DFT results

Calculations on a Pd-for-Ti substitution in rutile TiO2 (charge +1, spin 1/2, about C1 symmetry, nucleus: Ti with 6 O at 1.82 to 2.19 Å, 2.19 Å from the atom with the most spin) with DD-PBE0 on HSE06 geometries (remark: hardly checked against measurements for such a metal; a lower, rearranged state exists) yield an isotropic ⁴⁷Ti hyperfine coupling a of 1.78 MHz and an axial ⁴⁷Ti hyperfine coupling b (A∥ = a + 2b) of -0.10 MHz.

With hybrid DFT (HSE06), we obtain for an Ag-for-Ti substitution in antiferrodistortive SrTiO3 (charge -1, spin 1, about C1 symmetry, nucleus: Ti with 6 O at 1.88 to 2.05 Å, 3.93 Å from the atom with the most spin, mean of 2 alike) (remark: hardly checked against measurements for such a metal; some of the distortion may be the host's own) an isotropic ⁴⁷Ti hyperfine coupling a of -4.78 MHz and an axial ⁴⁷Ti hyperfine coupling b (A∥ = a + 2b) of -1.08 MHz.